Calculated properties

PBEsol gives B at the Ga position (site 4 of 4) in Ga₄Al₃N₇ (#8) (1 in 8) a substitution energy of 0.13 eV.

rev-vdW-DF2 gives Cl at the Se position (site 1 of 2) in ε-indium monoselenide (#187) (1 in 16) a substitution energy of 0.15 eV.

PET-OMat-S (machine-learned potential) predicts that I at the Se position (3-fold site) in Chevrel-phase Mo₃Se₄ (1 in 16) has a substitution energy of 0.10 eV.

PBEsol predicts that Zr at the Ta position in TaMo₆ (#148) (1 in 5) has a substitution energy of 0.44 eV.

PET-OMat-S (machine-learned potential) gives Zn at the Cu position (site 2 of 3) in Ag₃Cu₃P₂S₈ (#1) (1 in 6) a substitution energy of -0.21 eV.

PBEsol predicts that Pd at the Rh position in MgRh₂Pt (#123) (1 in 16) has a substitution energy of -0.30 eV.

PBEsol predicts that Se at the Cl position (6-fold site) in RbCl₂ (#139) (1 in 20) (remark: doubtful: the cell's symmetry or starting geometry may have kept it from a lower structure) has a substitution energy of 2.51 eV.

r2SCAN gives Sc at the Nb position (site 3 of 3) in Nb₇Au (#123) (1 in 28) a substitution energy of 0.03 eV.

MS-PBEl predicts that Cd at the Ag position (site 1 of 3) in Ag₂SnSe₃ (#43) (1 in 8) (remark: doubtful: it includes the strain energy of another functional's geometry) has a substitution energy of -0.39 eV.

PBEsol predicts that Si substituting for Ga in ZrCu2Ga (Fm-3m) (1 in 8) has a substitution energy of 0.37 eV.

PET-OMat-S (machine-learned potential) gives Al at the In position in SrPt₄In (#216) (1 in 4) a substitution energy of 0.07 eV.

r2SCAN gives As at the Te position in Cu₂CdSiS₂Te₂ (#5) (1 in 8) a substitution energy of 0.70 eV.

SevenNet-l3i5 (machine-learned potential) predicts that Sn at the Pb position in CsPbInCl₆ (#149) (1 in 6) has a substitution energy of 0.52 eV.

PET-OMat-S (machine-learned potential) predicts that S substituting for As in Rb2GeAs2 (Ibam) (1 in 12) (remark: doubtful: this method may have relaxed the cell to another structure than the given one) has a substitution energy of -0.77 eV.

r2SCAN predicts that Mg substituting for Fe in D019 Fe3Ga (P63/mmc) (1 in 18) has a substitution energy of 0.71 eV.

PBEsol predicts that Al at the Zn position (site 2 of 3) in Ca₆Zn₅Ga (#12) (1 in 15) has a substitution energy of -0.05 eV.

r2SCAN gives Te at the Se position (site 2 of 2) in ordered Cd₀.₅Zn₀.₅S₀.₂₅Se₀.₇₅ (#38) (1 in 12) a substitution energy of 0.65 eV.

r²SCAN+D3(BJ) gives N at the O position in Sr₂CoO₂Br₂ (#139) (1 in 10) a substitution energy of 3.47 eV.

r2SCAN predicts that Na at the Hf position in HfTe₅ (hafnium pentatelluride) (#63) (1 in 6) (remark: doubtful: it includes the strain energy of another functional's geometry) has a substitution energy of 2.55 eV.

r2SCAN predicts that Cl substituting for S in Pt2SSe (P-4m2) (1 in 8) has a substitution energy of 1.42 eV.

r2SCAN gives Hf at the Sb position (3-fold site) in stibnite antimony sulfide (#62) (1 in 16) (remark: doubtful: it includes the strain energy of another functional's geometry) a substitution energy of -2.69 eV.

PBEsol predicts that Nb at the Zr position in Y₄ZrSi₃ (#162) (1 in 4) has a substitution energy of 0.48 eV.

r²SCAN+rVV10 gives Ge substituting for In (site 1 of 2) in Y3Sc3In2N8 (Pm) (1 in 4) a substitution energy of 1.35 eV.

HSE06 gives Ru at the Ir position in SrLaIr₂Ga₂ (#164) (1 in 8) a substitution energy of 1.07 eV.

rev-vdW-DF2 predicts that Re substituting for Si in Ba3SiO5 (I4/mcm) (1 in 4) (remark: doubtful: it includes the strain energy of another functional's geometry) has a substitution energy of 6.91 eV.

PBEsol predicts that Fe at the Ti position in half-Heusler TiPtGe (1 in 8) has a substitution energy of 2.99 eV.

r²SCAN+rVV10 gives Cs at the K position in K₂Te₃ (potassium tritelluride) (#62) (1 in 24) (remark: doubtful: it includes the strain energy of another functional's geometry) a substitution energy of -0.04 eV.

r²SCAN+SOC predicts that Sc at the Ti position (next to 12 Nb and 2 Ti) in Ti₃Nb₁₃ (#38) (1 in 6) (remark: doubtful: it includes the strain energy of another functional's geometry) has a substitution energy of 0.37 eV.

r2SCAN predicts that Ir at the W position in BaWO₄ (barium tungstate) (#15) (1 in 4) has a substitution energy of 8.55 eV.

SevenNet-l3i5+D3(BJ) (machine-learned potential) gives Li at the Sb position in rhombohedral antimony(III) telluride (#166) (1 in 14) a substitution energy of -1.10 eV.

r2SCAN predicts that W at the Sn position (5-fold site) in ZrSnS₃Se (#1) (1 in 4) (remark: doubtful: it includes the strain energy of another functional's geometry) has a substitution energy of -0.03 eV.

HSE06 predicts that O at the F position (2-fold site) in LiTl₄F₅ (#87) (1 in 15) (remark: doubtful: it includes the strain energy of another functional's geometry) has a substitution energy of 4.29 eV.